[PBEsol] Ba2TlPCl2 in P-6m2, -0.75% uniaxial strain along [1-100]: volume = 33.4 Å³ per atom